compound; system; method; remark; shortest interfacial Ru-W bond, adsorbate Ru to substrate W [Å]
tricarbonyl(1,3-cyclohexadiene)ruthenium adsorbed on bare W(110); coverage 0.88 per nm², intact; rev-vdW-DF2; at best metastable, as a reacted form is lower in r2SCAN+rVV10; 2.74